Simulation summary

Sc₆Pd₂Si in P6̄2m
functional: r2SCAN meta-GGA
Pd-site V_zz: -4.59 ×10²¹ V/m²
Pd quadrupolar asymmetry parameter η_Q: 0.00
magnitude of e²qQ/h at the Pd site: 73.2 MHz
highest NQR transition frequency for Pd: 22.0 MHz
Si-site V_zz: -1.55 ×10²¹ V/m²
Si quadrupolar asymmetry parameter η_Q: 0.00

BiIn₂TaO₈ in Cmmm
functional: r2SCAN meta-GGA
Bi-site V_zz: -31.6 ×10²¹ V/m²
Bi quadrupolar asymmetry parameter η_Q: 0.69
magnitude of e²qQ/h at the Bi site: 323 MHz
highest NQR transition frequency for Bi: 51.7 MHz
In-site V_zz: -5.31 ×10²¹ V/m²
In quadrupolar asymmetry parameter η_Q: 0.61

RuRh₂Pd in R3̄m
functional: r2SCAN meta-GGA
Pd-site V_zz: 2.30 ×10²¹ V/m²
Pd quadrupolar asymmetry parameter η_Q: 0.00
magnitude of e²qQ/h at the Pd site: 36.7 MHz
highest NQR transition frequency for Pd: 11.0 MHz

Mg₂IrAg₂ in I4/mmm
functional: r2SCAN meta-GGA
Mg-site V_zz: 0.86 ×10²¹ V/m²
Mg quadrupolar asymmetry parameter η_Q: 0.00
magnitude of e²qQ/h at the Mg site: 4.12 MHz
highest NQR transition frequency for Mg: 1.24 MHz
Ag-site V_zz: -3.94 ×10²¹ V/m²
Ag quadrupolar asymmetry parameter η_Q: 0.00